compound & space group & functional & result \\
\hline
MgZnSi & F-43m & r2SCAN & interband ε$_{2}$ at 0.5 eV 1.4; interband ε$_{2}$ at 0.75 eV 1.3; interband ε$_{2}$ at 1 eV 0.12; interband ε$_{2}$ at 1.25 eV 0.04; interband ε$_{2}$ at 1.5 eV 0.02; interband ε$_{2}$ at 2 eV 22 \\
Sc$_{4}$Ag & I4/mmm & r2SCAN & interband ε$_{2}$ at 0.5 eV 53; interband ε$_{2}$ at 0.75 eV 35; interband ε$_{2}$ at 1 eV 26; interband ε$_{2}$ at 1.25 eV 22; interband ε$_{2}$ at 1.5 eV 17; interband ε$_{2}$ at 2 eV 13 \\
hexagonal graphite (carbon) & - & r²SCAN+rVV10 & interband ε$_{2}$ at 0.5 eV 18; interband ε$_{2}$ at 0.75 eV 14; interband ε$_{2}$ at 1 eV 10; interband ε$_{2}$ at 1.25 eV 8.0; interband ε$_{2}$ at 1.5 eV 6.8; interband ε$_{2}$ at 2 eV 5.8 \\
LaScGa$_{4}$ & P6/mmm & r2SCAN & interband ε$_{2}$ at 3 eV 16; interband ε$_{2}$ at 5 eV 8.9 \\
YSc$_{4}$Ni$_{5}$ & P4/mmm & r2SCAN & interband ε$_{2}$ at 3 eV 12; interband ε$_{2}$ at 5 eV 11 \\
MgAg$_{8}$Ga$_{2}$ & C2/m & r2SCAN & interband ε$_{2}$ at 0.5 eV 99; interband ε$_{2}$ at 0.75 eV 48; interband ε$_{2}$ at 1 eV 29; interband ε$_{2}$ at 1.25 eV 21; interband ε$_{2}$ at 1.5 eV 17; interband ε$_{2}$ at 2 eV 13 \\
La$_{3}$Ir$_{2}$ & R-3 & r2SCAN & interband ε$_{2}$ at 0.5 eV 85; interband ε$_{2}$ at 0.75 eV 54; interband ε$_{2}$ at 1 eV 35; interband ε$_{2}$ at 1.25 eV 23; interband ε$_{2}$ at 1.5 eV 22; interband ε$_{2}$ at 2 eV 23 \\
Ti$_{4}$InC$_{2}$Se & P-6m2 & r2SCAN & interband ε$_{2}$ at 3 eV 11; interband ε$_{2}$ at 5 eV 12 \\